With r²SCAN+rVV10, we obtain for the band of the Si-O stretch of O bonded to Hf and Si (mixed with the symmetric Hf-O stretch of O bonded to Hf and Si; the higher in wavenumber of 2 such; one mode per cell) at the reacting site after the step Hf-O-H* + SiH3(NiPr2) → Hf-O-SiH3* + HNiPr2 (earlier: HfCl4 binds at O-H and loses Cl as HCl, then H2O replaces the grafted group's Cl with OH, releasing HCl (three times)) on hydroxylated (101) face of α-cristobalite SiO2 with 4.9 OH nm⁻² present as single silanols (slab model with a cell area of 1.6 nm²) (remark: the product may have lower forms) a mean length of the stretching bonds of 1.622 Å, a Cartesian force constant between the bond's two atoms (along the bond) of 25.8 eV/Å² and a share of the named motion in the band of 58 %.